Simulation summary

r2SCAN on r2SCAN+rVV10 geometries predicts that intact adsorbed SiMe3(NMe2) on α-cristobalite SiO2(101) surface with 4.9 F atoms per nm² (coverage 0.61 per nm²) has a shift of the vacuum level by the adsorbate (relative to the adsorbate-free surface) of -1.09 eV.
LAK ΔSCF on r2SCAN geometries predicts that a Zn atom (neighbours O at 1.88, 1.95, 1.97 and 2.00 Å; nearest metal In at 3.03 Å) in non-crystalline In–Ga–Zn oxide with [In]:[Ga]:[Zn] = 2:1:1 (defect-free, quenched sample 4) (remark: not checked against measurements; a learned potential made the glass) has a core-level Zn 2p binding-energy shift (relative to its element's mean in the defect-free film) of -0.50 eV.
r2SCAN+rVV10 gives acetic acid adsorbed on Cu2O(100) surface bearing 5.6 bridging OH groups per nm², representing the native oxide of copper (1.43 nm² cell) a shortest distance from the molecule's H to the surface's O of 1.68 Å, a shortest distance from the molecule's O to the surface's H of 1.84 Å, an elongation of the molecule's most stretched O-H bond on adsorption of 3 % and a net Bader charge of the adsorbed molecule of -0.03 e.
DD-r2SCAN gives Ta incorporated on the Hf sublattice in monoclinic HfO2 in P21/c (in its lowest form at each charge) (remark: the supercell may bias an open shell's anisotropy; not checked against measurements) a lowest principal value of the elastic dipole (positive if it expands the crystal) (charge -1, Fermi level at the valence band top) of -0.8 eV, a middle principal value of the elastic dipole (positive if it expands the crystal) (charge -1, Fermi level at the valence band top) of 0.8 eV and a highest principal value of the elastic dipole (positive if it expands the crystal) (charge -1, Fermi level at the valence band top) of 6.7 eV.
r2SCAN-D4//PBE0-D3(BJ) gives the gas-phase reaction SiH2I2 + NH3 → SiHI2(NH2) + H2 (remark: not checked against measurements; the barrier from the reactants' complex may be much higher) an activation enthalpy at 298 K (one step, from separated reactants) of 127.0 kJ/mol.
PBEsol on r2SCAN+rVV10 geometries gives a freestanding (100)-oriented brookite (Pbca) TiO2 film 6 cation layers thick (indexed on a 9.2 × 5.4 × 5.1 Å cell, at +2% biaxial strain, bare) (remark: not checked against measurements; these methods wrongly put other TiO2 phases below rutile) an energy relative to the bulk rutile (P42/mnm) phase without strain of 237.2 meV per cation and an energy of the equally strained crystal that it was cut from relative to the bulk rutile (P42/mnm) phase without strain of -19.4 meV per cation.
PBEsol on rescaled r2SCAN geometries predicts that an isolated 0.23 nm thick (111) slab of Al in Fm-3m (1 atomic layer, 300 K, current along [1-21]) (remark: not checked against measurements) has a ballistic conductance per width (Fermi level shifted by -0.2 eV) of 6.23 G₀/nm, a ballistic conductance per width (Fermi level shifted by -0.1 eV) of 6.49 G₀/nm, a ballistic conductance per width (Fermi level shifted by +0.1 eV) of 6.57 G₀/nm and a ballistic conductance per width (Fermi level shifted by +0.2 eV) of 6.52 G₀/nm.
HSE06 (relaxed in HSE06) gives interstitial hydrogen in amorphous indium gallium zinc oxide (In:Ga:Zn = 2:2:1) (168-atom sample no. 8) (remark: a learned potential made the glass; not checked against measurements; the RPA puts such levels lower in energy) a transition level below conduction band (+1/-1, between each charge's most stable site, counting only the hydride at -1) of -0.75 eV and a transition level below conduction band (+1/-1, between each charge's most stable site) of -0.57 eV.
HSE predicts that interstitial B in ZrO2 in Pca21 (remark: a lower state may be missing; this method missed its lab check) has a highest stable charge of 3 e and a lowest stable charge of -1 e.
DD-RSH-CAM predicts that Re on Ge's site in zinc-blende GeSi in F-43m has a highest stable charge of 0.00 e and a lowest stable charge of -1 e.
ωB97X-D3(BJ) predicts that gaseous Si(iPr)3 (name: triisopropylsilicon) has a zero-point energy of 7.723 eV.
PBEsol on HSE06 geometries gives an Au substitutional next to F in an interstitial position in diamond cubic Si in Fd-3m (charge -1, spin 1/2, about Cs symmetry, nucleus: F with 1 Si at 1.63 Å, part of the defect, 2.67 Å from the atom with the most spin) (remark: a mean over unlike nuclei or directions; sensitive to the k-mesh) a net spin on the atom (in its Voronoi cell) of 0.009 electrons.
DLPNO-CCSD(T)/CBS//B3LYP-D4 plus ωB97M-V/SMD solvation predicts that the aqueous cleavage of the Si-N bond of Si(NH2)F2-NH2 (a cluster model of silicon nitride) by water (3 further explicit waters, in pure water, associative path) (remark: this method missed its lab check; in ωB97M-V/SMD it lies below a neighboring minimum, so is no barrier from that side) has a Gibbs energy of the first transition state relative to the separated reactants (Si-O forms, 25 °C) of 35.0 kJ/mol, a Gibbs energy of the second transition state relative to the separated reactants (H transfer, 25 °C) of 46.3 kJ/mol and a Gibbs energy of the third transition state relative to the separated reactants (2 H transfers, 25 °C) of 45.5 kJ/mol.
r2SCAN + T-matrix and Boltzmann transport gives N in an interstitial position in alpha-Al2O3 in R-3c (charge -3, no free-carrier scattering, 1e20 defects/cm³, averaged over directions) (remark: this method missed its lab check on dopants that give free carriers; the defect's scattering is probably a little low) a reduction of the lattice thermal conductivity at 300 K of 28 % and an added thermal resistivity at 300 K of 10 m K/kW.
RPBE on r2SCAN geometries predicts that Ti in an interstitial position in tungsten nitride W2N in I41/amd (remark: not checked against measurements; the host's order may not be its lowest; a lower, disordered structure isn't counted; it pushes an atom of W off its site) has a solution energy (against bulk Ti) of 4.86 eV.
LAK on r2SCAN geometries predicts that an In atom (neighbours O at 2.07, 2.08, 2.15, 2.19 and 2.30 Å; nearest metal Ga at 3.04 Å; 4.04 Å from the defect) at an O vacancy (charge +1; the missing O was bonded to 1 In, 1 Ga and 1 Zn; nearest metals Ga at 1.9 Å, In at 2.1 Å, Zn at 2.2 Å, Ga at 3.6 Å and Ga at 3.7 Å) in InGaZnO4 quenched into the amorphous state at 3 K ps⁻¹ (remark: not checked against measurements; a learned potential made the glass; the isotropic part lacks core polarization; this form is never the stable one in HSE06) has an isotropic ¹¹⁵In hyperfine coupling of 35.0 MHz, a principal ¹¹⁵In hyperfine value (smallest in size) of 34.6 MHz, a principal ¹¹⁵In hyperfine value (middle in size) of 34.9 MHz and a principal ¹¹⁵In hyperfine value (largest in size) of 35.4 MHz.
LAK + Boltzmann transport with a constant mean free path gives LaRhIn in P-62m (r2SCAN structure) (remark: the same calculation in r2SCAN missed its lab check; a component's sign depends on the scattering that is assumed) an ordinary weak-field Hall coefficient at 295 K (negative if electron-like) (field along a) of -1.14 ×10⁻¹⁰ m³/C, an ordinary weak-field Hall coefficient at 295 K (negative if electron-like) (field along c) of 1.50 ×10⁻¹⁰ m³/C and an ordinary weak-field Hall coefficient at 295 K (negative if electron-like) (averaged over directions) of -0.259 ×10⁻¹⁰ m³/C.
r2SCAN+rVV10 gives a C atom (bonded to 3 H and N; one of 6 alike) of intact adsorbed SiH(NMe2)3 on bare Ir(111) surface (coverage 0.98 per nm²) (remark: at best metastable, as a reacted form is lower) a shortest bond length C-H of 1.09 Å, a longest bond length C-H of 1.10 Å, a bond length C-N of 1.45 Å and a height above the adsorbate-free surface's top heavy atom of 3.3 Å.
r2SCAN+rVV10//rev-vdW-DF2 gives the reaction CH3C(CH3)CH3* → CH3C(CH2)CH3* + H* on Ru(0001) (remark: the same calculation in rev-vdW-DF2 missed its lab check; the saddle is mainly another motion than the bond's breaking) an activation barrier from the adsorbed reactant of 0.37 eV.
a mean-field microkinetic model on optB88-vdW//rev-vdW-DF2 (worse than guessing on published processes) predicts that thermal ALD of CoSi2 on Si-terminated CoSi2(111) from Co2(CO)8, then Si3H8 (doses: 10 Pa for 2 s then 100 Pa for 10 s, with 5 s purges) (remark: this model missed its lab check; growth from the precursor alone may be false; the model has no sink for the precursor's carbon, so any that stays limits growth; self-limited growth, with solid SiC favoured) has a net Co growth per cycle (300 °C) of 0.56 atoms/nm² and a net Si growth per cycle (300 °C) of 1.1 atoms/nm².
ωB97X-D3(BJ) gives the reactant complex of the gas-phase reaction Hf(CH3)2Cp2 + HOSiH2OSiH2OH → Hf(OSiH2OSiH2OH)(CH3)Cp2 + CH4 (singlet; second reactant: a molecular model of a pair of neighbouring silanols; surface modeled: silica) a Hf-C distance (bond that the reaction breaks) of 2.28 Å, a Hf-C Mayer bond order (bond that the reaction breaks) of 1.00, a H-O distance (bond that the reaction breaks) of 0.97 Å, a H-O Mayer bond order (bond that the reaction breaks) of 0.85, a Hf-O distance (bond that the reaction forms) of 3.95 Å and a Hf-O Mayer bond order (bond that the reaction forms) of 0.03.
optB88-vdW//rev-vdW-DF2 gives the splitting of surface-bound Mo(NH2)(OH) into surface-bound Mo(NH)(OH) and one hydrogen adatom on the (001) face of beta-Mo2N terminated by molybdenum and nitrogen (remark: the same calculation in rev-vdW-DF2 missed its lab check; the program warned about an electronic state) an activation barrier from the adsorbed reactant of 1.21 eV.
PBEsol on r2SCAN+rVV10 geometries predicts that the rutile phase of TiO2 ((101) film strained 50% of the way to the lattice of RhO2, space group P21/c, the ideal rutile cell's axes) (remark: this method missed its lab check) has an optical permittivity along a of 7.50, an optical permittivity along b of 7.39 and an optical permittivity along c of 8.81.
RPBE//rev-vdW-DF2 gives Ni(cyclo[CCHCHCHCH]) adsorbed on Al/Ni-terminated NiAl(110) precovered with 3.2 I per nm² (0.94 nm² cell) (remark: the same calculation in rev-vdW-DF2 missed its lab check on clean surfaces; it binds differently on the clean surface) a change in adsorption energy from the clean surface (positive if weaker) of 0.30 eV.